Compound & Symmetry & Case & experimental value & Functional & Result \\
\hline
Cs2TiBr5I & I4mm & +0.5% biaxial strain in the (110) plane & - & DFT-HSE06 & theoretical band gap 2.34 eV \\
In₂Ga₄NP₄As & No. 1 & biaxially strained by -0.5% in the (100) plane & - & r²SCAN+rVV10 & volume 20.2 Å³ per atom \\
bixbyite Al₂O₃ & No. 206 & - & Al2O3 (phase not stated): band gap 9.0 eV & DFT-HSE06 & theoretical band gap 7.32 eV \\
CrSbF₆ & No. 148 & sheared by +3% between the [11̄00] and [0001] axes & - & DFT-PBEsol & largest spin moment on one atom 2.507 μB; energy relative to the unstrained cell 1.480 meV/atom; shear stress 1.065 GPa \\
AgZr6Sn & P-6m2 & - & - & DFT-PBEsol & elastic constant C33 184.1 GPa; elastic constant C44 35.83 GPa; Poisson's ratio (Hill average) 0.344; longitudinal speed of sound in a polycrystal 4.584 km/s; transverse speed of sound in a polycrystal 2.234 km/s; elastic Debye temperature 270.5 K \\
barium iron rhodium phosphide (BaFeRhP₂) & No. 119 & - & - & DFT-HSE06 & lowest optical phonon at the zone centre (negative if imaginary) 86.97 cm⁻¹ \\
cadmium telluride (CdTe) & No. 59 & - & CdTe (F-43m): thermal conductivity 0.06 W/(cm K), or 6 W/(m K) (298 K, approximate value) & PET-OMat-S (machine-learned potential) & mean lattice thermal conductivity at 300 K 1.290 W/(m K); mean lattice thermal conductivity at 300 K with a single isotope of each element 1.298 W/(m K) \\
Li8Al & I4/mmm & - & - & DFT-PBEsol & theoretical band gap 0.00 eV \\